hybrid DFT (HSE06) gives Lu2TaBiO8 in C2 a computed E$_g$ (direct) of 3.102 eV. hybrid DFT (HSE06) gives tetragonal RhFr$_2$F$_5$ in P4/mmm (-2% biaxial strain in the (001) plane) a computed E$_g$ (direct) of 2.581 eV and a highest spin moment of any atom of 0.004 Bohr magnetons. GW (G₀W₀@r²SCAN) gives trigonal AlSiP in P3m1 (-1.5% uniaxial strain along [0001]) a computed E$_g$ (direct) of 2.758 eV. hybrid DFT (HSE06) predicts that tetragonal ordered Ga$_{0.2}$Al$_{0.8}$P in I$\bar{4}$ (+0.5% biaxial strain in the (110) plane) has a computed E$_g$ (direct) of 2.730 eV.